Calculated properties

* Pb3S2Se in P-3m1, (10-10)-oriented surface, 3.7 Å film: RPBE E_vac − E_VBM 4.1 eV